Simulation summary

r2SCAN run on Ge1 Li1 O4 Sc1 (Pnma, orthorhombic) finished: dE_g/dP = 20.7 meV/GPa, calculated ∂Eg/∂(ln V) = -2.16 eV, calculated logarithmic volume derivative of the minimum direct bandgap = -2.09 eV, bulk modulus of elasticity = 104 GPa
r2SCAN run on Ba5NiAu (C2/c) finished: formation energy = -0.15 eV per atom
r2SCAN run on Ir1 Pt1 Rh1 Ta1 (Pmmm, orthorhombic), Mössbauer signal from 193Ir nuclei finished: isomer shift (IS) at the Ir site relative to Ir metal = 0.35 mm/s
r2SCAN run on Bi1 La5 Si2 (I4/mcm, tetragonal) finished: mean net atomic charge of La from Bader analysis = 1.04 e, mean net atomic charge of Si from Bader analysis = -1.70 e, mean net atomic charge of Bi from Bader analysis = -1.82 e
r2SCAN run on CaSc3Ru2 (P4/mmm) finished: ρλ along the worst axis = 21.0 ×10⁻¹⁶ Ω m²
r2SCAN+rVV10 run on C25H32F6NO2PRu (P1) finished: mean net atomic charge of N from Bader analysis = -1.31 e, mean net atomic charge of H from Bader analysis = 0.09 e, mean net atomic charge of Ru from Bader analysis = 0.76 e, mean net atomic charge of C from Bader analysis = 0.04 e, mean net atomic charge of P from Bader analysis = 3.99 e, mean net atomic charge of O from Bader analysis = -1.20 e
r2SCAN run on Ag2CuZnCl6 (P1) finished: electron band mass = 5.70 mₑ
r2SCAN run on Ba1 O8 Rh1 S2 (P1̄, triclinic) finished: principal component of the electric field gradient at the sulfur site = -1.75 ×10²¹ V/m², quadrupole asymmetry parameter for sulfur = 0.55, S quadrupolar coupling constant CQ (absolute value) = 2.94 MHz, maximum sulfur nuclear quadrupole resonance (NQR) frequency = 1.55 MHz
r2SCAN run on Cu1 Ga1 S1 Se1 (I2₁2₁2₁, orthorhombic) finished: Ga quadrupolar coupling constant CQ (absolute value) = 2.23 MHz, maximum gallium nuclear quadrupole resonance (NQR) frequency = 1.12 MHz, principal component of the electric field gradient at the selenium site = -16.9 ×10²¹ V/m², quadrupole asymmetry parameter for selenium = 0.86, principal component of the electric field gradient at the sulfur site = -7.77 ×10²¹ V/m², quadrupole asymmetry parameter for sulfur = 0.71
r2SCAN run on In3 La2 Mg6 (P6̄2m, hexagonal) finished: shear modulus = 17.6 GPa, Young's modulus = 46.5 GPa, Poisson's ratio (μ) = 0.32, density ρ = 4.30 g/cm³, bulk modulus of elasticity = 43.3 GPa, universal anisotropy index A^U = 1.0
r2SCAN run on As1 Mg2 Pd5 (Pbam, orthorhombic) finished: C44 = 46.2 GPa, C55 = 47.3 GPa, C66 = 25.5 GPa
r2SCAN run on Zr4AlSnN2 (P-6m2), 119Sn Mössbauer spectrum finished: Sn Mössbauer isomer shift with respect to CaSnO₃ or SnO₂ = 1.99 mm/s, quadrupole splitting ΔEQ of Sn = 2.31 mm/s, principal component of the electric field gradient at the tin site = -27.9 ×10²¹ V/m², quadrupole asymmetry parameter for tin = 0.00
r2SCAN+rVV10 run on Cl6 Cs1 Na1 Os1 (C2, monoclinic) finished: calculated minimum direct band gap = 0.51 eV, calculated fundamental gap including spin–orbit effects = 0.48 eV
r2SCAN+U run on In2 Li3 Ni1 O6 (C2/m, monoclinic) finished: calculated minimum direct band gap = 0.77 eV
r2SCAN run on Cu1 F6 Li1 (C2/c, monoclinic) finished: formation energy = -1.53 eV per atom
r2SCAN+rVV10 run on Ac1 Br6 Cs2 K1 (P2₁/c, monoclinic) finished: E_hull = 45 meV per atom, atomisation energy per atom = 3.68 eV per atom, density ρ = 4.00 g/cm³, SOC-corrected formation energy = -2.151 eV per atom
r2SCAN run on Ca2 Cu1 La2 O12 Ti3 (P4/mmm, tetragonal) finished: effective mass of holes in the a–b plane = 0.42 mₑ
r2SCAN run on Cu3 La4 Zn1 (Pmm2, orthorhombic) finished: density of electronic states at εF = 0.92 per eV per atom
r2SCAN run on Al3 Cu2 Fe1 Hf2 Zr1 (Amm2, orthorhombic) finished: Zr quadrupolar coupling constant CQ (absolute value) = 21.3 MHz, maximum zirconium nuclear quadrupole resonance (NQR) frequency = 6.39 MHz, principal component of the electric field gradient at the iron site = 0.35 ×10²¹ V/m², quadrupole asymmetry parameter for iron = 0.58, principal component of the electric field gradient at the copper site = -4.71 ×10²¹ V/m², quadrupole asymmetry parameter for copper = 0.28
r2SCAN run on Cu1 Pd2 Zn3 Zr3 (P6̄2m, hexagonal) finished: minimum copper–zinc bond distance d_min = 2.50 Å, minimum palladium–zinc bond distance d_min = 2.70 Å, minimum zirconium–palladium bond distance d_min = 2.78 Å
r2SCAN+rVV10 run on Cs1 Li1 Sn1 Te2 (C2/m, monoclinic) finished: E_hull = 72 meV per atom, atomisation energy per atom = 3.01 eV per atom, density ρ = 4.37 g/cm³, SOC-corrected formation energy = -0.832 eV per atom
r2SCAN run on Cu1 La1 S2 (Pnma, orthorhombic) finished: electron effective mass me* along the b direction = 0.66 mₑ, me* along c = 3.3 mₑ, effective mass of electrons along the crystallographic a axis = 4.0 mₑ
r2SCAN run on Ca2 Co7 P4 (Pmn2₁, orthorhombic) finished: Ca 3d projected DOS at the Fermi level (states/eV per Ca atom) = 0.21, Co 3d projected DOS at the Fermi level (states/eV per Co atom) = 0.70, P 3p projected DOS at the Fermi level (states/eV per P atom) = 0.18
r2SCAN run on Na₃LiMo₂O₈·6H₂O (R3c, rhombohedral) finished: principal component of the electric field gradient at the sodium site = 0.50 ×10²¹ V/m², quadrupole asymmetry parameter for sodium = 0.72, Na quadrupolar coupling constant CQ (absolute value) = 1.27 MHz, maximum sodium nuclear quadrupole resonance (NQR) frequency = 0.686 MHz, principal component of the electric field gradient at the lithium site = 0.017 ×10²¹ V/m², quadrupole asymmetry parameter for lithium = 0.00